Computed values

* yttrium dodecaboride (111) [Fm-3m]/lanthanum hexaboride (111) [Pm-3m] junction: r²SCAN+rVV10 (remark: the work of separation and contact potential missed their lab checks) work per unit area to separate the interface into two free surfaces 3.09 J/m2, contact potential difference Φ(YB12) − Φ(LaB6) 1.24 eV
* Pnma FeB(001) on F-43m AlP(110): r²SCAN+rVV10 (remark: this method failed a lab check: work of separation) work per unit area to separate the interface into two free surfaces 2.01 J/m2
* copper(II) sulfide (0001) [P6_3/mmc]/hafnium disulfide (0001) [P-3m1] junction: r²SCAN+rVV10 (remark: this method failed a lab check: work of separation) work per unit area to separate the interface into two free surfaces 0.66 J/m2
* iron platinum (101) [P4/mmm]/SiC2N4(111) [Pn-3m] junction: r²SCAN+rVV10 (remark: this method failed a lab check: work of separation) work per unit area to separate the interface into two free surfaces 0.90 J/m2